According to rev-vdW-DF2, thallium fluoride (Cmcm) has a density of 8.04 g/cm³ and an energy above competing phases of 11 meV/atom. Experimentally, TlF (orthorhombic, Pbcm) has a density of 8.36 g/cm³.
According to r2SCAN, TiNbO₃N (P2₁/c) has a density of 5.47 g/cm³, an energy above competing phases of 28 meV/atom and a cohesive energy of 6.70 eV/atom.
According to r²SCAN+rVV10, AlGe₂Te (P3̄m1) has a density of 4.66 g/cm³, an energy above competing phases of 0 meV/atom and a cohesive energy of 3.84 eV/atom.
According to r²SCAN+rVV10, zinc monoantimonide (P6₃/mmc) has a density of 5.63 g/cm³, an energy above competing phases of 109 meV/atom, a cohesive energy of 2.19 eV/atom and a states at Fermi level of 0.22 per eV per atom. In experiments on ZnSb (orthorhombic, Pbca), the density is 6.33 g/cm³ (298 K).
At the r²SCAN+D4 level, SiB₂C₄SOClF₂₇ (P1) shows a density of 2.17 g/cm³ and an energy above competing phases of 11 meV/atom.
According to rev-vdW-DF2, Sn(NH₃)ICl (P1̄) has a density of 3.67 g/cm³ and an energy above competing phases of -8 meV/atom.
At the r2SCAN level, PrRu₂Si₂ (I4/mmm) shows a density of 7.58 g/cm³, an energy above competing phases of -176 meV/atom and a states at Fermi level of 0.41 per eV per atom.
At the r2SCAN level, Hf₂SnO₆ (Pbcn) shows a density of 8.68 g/cm³, an energy above competing phases of 39 meV/atom and a cohesive energy of 6.79 eV/atom.
According to rev-vdW-DF2, BeSiS₃ (C222₁) has a density of 2.47 g/cm³ and an energy above competing phases of 34 meV/atom.
According to r2SCAN, MnNiAl2 (I4/mmm) has a density of 5.46 g/cm³, an energy above competing phases of 82 meV/atom, a cohesive energy of 4.18 eV/atom and a states at Fermi level of 0.56 per eV per atom.
According to r2SCAN, strontium peroxide (I4/mmm) has a density of 4.76 g/cm³ and a cohesive energy of 4.58 eV/atom. Experiment gives it a density of 4.78 g/cm³.
According to r2SCAN, LiCu₂Mn₆Te₉ (Imm2) has a density of 5.02 g/cm³, an energy above competing phases of 68 meV/atom, a cohesive energy of 3.19 eV/atom and a states at Fermi level of 0.35 per eV per atom.
At the r2SCAN level, HfTi₃Sn₆O₂₀ (Cmmm) shows a density of 6.43 g/cm³, an energy above competing phases of 31 meV/atom and a cohesive energy of 5.67 eV/atom.
At the PBEsol level, Tl2Sb2O(PO4)2 (P21/c) shows a density of 5.37 g/cm³.
According to r²SCAN+rVV10, NbV2Se6 (P-31m) has a density of 5.76 g/cm³, an energy above competing phases of 30 meV/atom, a cohesive energy of 4.52 eV/atom and a states at Fermi level of 0.38 per eV per atom.
According to r²SCAN+rVV10, Ag2S (Pn-3m) has a density of 5.34 g/cm³, an energy above competing phases of 105 meV/atom and a cohesive energy of 3.14 eV/atom. As measured, Ag2S (P21/c) has a cohesive energy of 3.03 eV per atom (heats of formation). As measured, Ag2S (acanthite/argentite) has a density of 7.248 g/cm³.
According to r²SCAN+rVV10, AgMgGaSe3 (Cm) has a density of 4.84 g/cm³, an energy above competing phases of 37 meV/atom and a cohesive energy of 3.48 eV/atom.
At the r²SCAN+rVV10 level, Nb₂SiTe₄ (C2/c) (non-spin-polarized) shows a density of 6.58 g/cm³, a cohesive energy of 4.62 eV/atom and a states at Fermi level of 0.021 per eV per atom.
At the PBEsol level, Zr₃Al (Pm3̄n) shows a density of 6.07 g/cm³, an energy above competing phases of 58 meV/atom and a states at Fermi level of 1.30 per eV per atom. As measured, Zr3Al (Pm-3m) has a density of 5.971 g/cm³ (X-ray density).
According to r2SCAN, Mg₄RhPd (I422) has a density of 4.56 g/cm³, a cohesive energy of 3.20 eV/atom and a states at Fermi level of 0.324 per eV per atom.
At the r2SCAN level, Zn2TaN3 (Imm2) shows a density of 7.81 g/cm³, an energy above competing phases of -103 meV/atom and a cohesive energy of 4.90 eV/atom.
According to r²SCAN+rVV10, Cs₃LiZnGaSb₃ (P6̄) has a density of 4.58 g/cm³, an energy above competing phases of 22 meV/atom and a cohesive energy of 2.46 eV/atom.
At the r²SCAN+U level, ordered scheelite-type bismuth iron molybdate shows a density of 7.11 g/cm³ and an energy above competing phases of -4 meV/atom. In the lab, Bi3FeMo2O12 (phase not stated) shows a density of 7.16 g/cm³ (monoclinic, Fe and Mo ordered, powder X-ray diffraction).
According to r²SCAN+rVV10, LiBe2InTe4 (I-4) has a density of 5.04 g/cm³, an energy above competing phases of 24 meV/atom and a cohesive energy of 3.34 eV/atom.